Crystal & Symmetry & Method & Result \\
\hline
ScAlWO6 & P-31c & DFT-r2SCAN & 2p orbital population per O atom (occupied states) 5.0; oxygen 2p band centre (filled states only, valence band top at zero) -2.36 eV \\
BaZrSb2 & R-3m & r2SCAN+rVV10 & 5p orbital population per Sb atom (occupied states) 4.2; E_F-referenced center of mass of the occupied Sb 5p partial DOS -2.15 eV \\
GaF3 & R-3c & DFT-r2SCAN & 4s orbital population per Ga atom (occupied states) 0.4; gallium 4s band centre (filled states only, valence band top at zero) -5.15 eV; 4p orbital population per Ga atom (occupied states) 0.6; gallium 4p band centre (filled states only, valence band top at zero) -2.92 eV; 2p orbital population per F atom (occupied states) 5.6; fluorine 2p band centre (filled states only, valence band top at zero) -1.36 eV \\
AgMnO4Pd & Imma, orthorhombic & r2SCAN+U & 4d orbital population per Ag atom (occupied states) 9.7; silver 4d band centre (filled states only, valence band top at zero) -2.30 eV; 3d orbital population per Mn atom (occupied states) 4.9; manganese 3d band centre (filled states only, valence band top at zero) -4.13 eV; 4d orbital population per Pd atom (occupied states) 7.9; palladium 4d band centre (filled states only, valence band top at zero) -4.29 eV \\
CuPdSb2Sr2 & P-6m2, hexagonal & r2SCAN+rVV10 & 5p orbital population per Sb atom (occupied states) 4.4; E_F-referenced center of mass of the occupied Sb 5p partial DOS -2.26 eV \\
AgLa4Ni2 & Cmcm, orthorhombic & DFT-r2SCAN & 5d orbital population per La atom (occupied states) 2.3; E_F-referenced center of mass of the occupied La 5d partial DOS -1.74 eV; 4f orbital population per La atom (occupied states) 0.2; E_F-referenced center of mass of the occupied La 4f partial DOS -1.66 eV; 3d orbital population per Ni atom (occupied states) 8.8; E_F-referenced center of mass of the occupied Ni 3d partial DOS -2.36 eV \\
GaSi5Sr4Zn2 & P-6m2, hexagonal & DFT-r2SCAN & 3p orbital population per Si atom (occupied states) 3.6; E_F-referenced center of mass of the occupied Si 3p partial DOS -2.71 eV \\
Bi2Mg2Pb & P-3m1, trigonal & r2SCAN+rVV10 & 6s orbital population per Pb atom (occupied states) 1.9; lead 6s band centre (filled states only, valence band top at zero) -7.84 eV; 6p orbital population per Pb atom (occupied states) 1.9; 6s orbital population per Bi atom (occupied states) 1.8; bismuth 6s band centre (filled states only, valence band top at zero) -10.60 eV; 6p orbital population per Bi atom (occupied states) 4.4 \\